formula	method	remark	thermodynamic energy threshold E_thr at 0 K [eV]
gas-phase DEA reaction AlCl2(NH2) + e⁻ → AlCl(NH2)⁻ + Cl	CCSD(T)//ωB97X-D3(BJ)	not checked against measurements	3.37